Simulation summary

At the RPBE level, the (112) surface plane of AcPtInSn2 [P4mm] shows an adsorption energy of CH3 by RPBE of 0.82 eV, an adsorption energy of C by RPBE of 3.52 eV and an adsorption energy of C less that of CH3 by RPBE of 2.70 eV.
According to RPBE, the (001) surface plane of Nd2Rh2CuGe3 [Amm2] has an adsorption energy of CH3 by RPBE of 0.72 eV, an adsorption energy of C by RPBE of 3.13 eV and an adsorption energy of C less that of CH3 by RPBE of 2.40 eV.
At the RPBE level, the (101) surface plane of ThCu2Ge2 [I4/mmm] shows an adsorption energy of CH3 by RPBE of 0.88 eV.
According to RPBE, the (0001) surface plane of Pt6In2Ga2B [R-3m] has an adsorption energy of CH3 by RPBE of 0.45 eV.
At the RPBE level, the (101) surface of PmIr3Si2 [Imma] shows an adsorption energy of CH3 by RPBE of 0.47 eV.
At the RPBE level, the (001) surface plane of LaCo2As2 [I4/mmm] shows an adsorption energy of CH3 by RPBE of 0.45 eV.
At the RPBE level, the (210) surface plane of ZrCoP [Pnma] shows an adsorption energy of CH3 by RPBE of 0.75 eV, an adsorption energy of C by RPBE of 2.16 eV and an adsorption energy of C less that of CH3 by RPBE of 1.41 eV.
According to RPBE, the (111) surface plane of IrGaSn [F-43m] has an adsorption energy of CH3 by RPBE of 0.84 eV.
According to RPBE, the (010) surface plane of YbRhIn2 [Cmcm] has an adsorption energy of CH3 by RPBE of 0.84 eV, an adsorption energy of C by RPBE of 3.38 eV and an adsorption energy of C less that of CH3 by RPBE of 2.53 eV.
According to RPBE, the (112) surface plane of GdNiSb2 [P4/nmm] has an adsorption energy of CH3 by RPBE of 0.30 eV and an adsorption energy of C by RPBE of 3.37 eV.